Formula & Space group & System & Theory & Remark & Result \\
\hline
tetragonal Al2 As3 In2 P1 & P-4m2 & Ge substituting for P ($\mathrm{Ge_{P}}$), substituted fraction x = 1/4 & GGA-PBEsol & doubtful & cell spin magnetic moment 0.247 μB; max. atomic spin moment m$_{s}$ 0.053 μB \\
W2TiVO8 & Pmm2 & neutral O vacancy (next to 1 V and 2 W), 24-atom cell & HSEsol & - & cell spin magnetic moment 6 μB; max. atomic spin moment m$_{s}$ 1.498 μB \\
H2VSeO5 & P-1 & Sb substituting for Se, 1 in 4 & TM & - & cell spin magnetic moment 2.998 μB; max. atomic spin moment m$_{s}$ 0.983 μB \\
vysotskite (PdS) & P4$_{2}$/m & Cr substituting for Pd ($\mathrm{Cr_{Pd}}$) (site 2 of 3), substituted fraction x = 1/16 & GGA-PBEsol & - & cell spin magnetic moment 3.926 μB; max. atomic spin moment m$_{s}$ 3.190 μB \\
monoclinic Ba2 Li1 N4 Re1 & P2$_{1}$/m & W substituting for Re ($\mathrm{W_{Re}}$), with 12.5% tungsten & r²SCAN & - & cell spin magnetic moment 1 μB; max. atomic spin moment m$_{s}$ 0.488 μB \\
anatase TiO$_{2}$ & - & Au substituting for Ti ($\mathrm{Au_{Ti}}$), substituted fraction x = 1/10 & mBJ & - & cell spin magnetic moment 1 μB; max. atomic spin moment m$_{s}$ 0.402 μB \\
tetragonal Ag1 Ba1 F1 Te1 & P4/nmm & Mn substituting for Ag ($\mathrm{Mn_{Ag}}$), substituted fraction x = 1/8 & r²SCAN+rVV10 & - & cell spin magnetic moment 4.074 μB; max. atomic spin moment m$_{s}$ 4.029 μB \\
anticotunnite Li$_{2}$O & - & Fe substituting for Li ($\mathrm{Fe_{Li}}$) (3-fold site), substituted fraction x = 1/16 & GGA-PBEsol & - & cell spin magnetic moment 2.999 μB; max. atomic spin moment m$_{s}$ 2.724 μB \\
layered hexagonal MgMoN$_{2}$ & - & Lu substituting for Mo ($\mathrm{Lu_{Mo}}$), substituted fraction x = 1/8 & TASK & doubtful & cell spin magnetic moment 1.08 μB \\
double perovskite La$_{2}$NiPtO$_{6}$ & - & neutral La vacancy ($\mathrm{V_{La}}$), 40-atom simulation cell & GGA-PBEsol & - & cell spin magnetic moment 5.014 μB; max. atomic spin moment m$_{s}$ 1.237 μB \\
Hf2Zr2S7Se & P3m1 & P substituting for S (site 1 of 7), 1 in 28 & r²SCAN-L & doubtful: the moment doesn't fit the electron count, so bands are partly filled on this k-mesh & cell spin magnetic moment 0.559 μB; max. atomic spin moment m$_{s}$ 0.105 μB \\
trigonal Hf2 S4 Se2 Zr1 & P3m1 & I substituting for Se ($\mathrm{I_{Se}}$) (next to 3 Hf), substituted fraction x = 1/8 & r²SCAN+rVV10 & doubtful & cell spin magnetic moment 0.264 μB; max. atomic spin moment m$_{s}$ 0.031 μB \\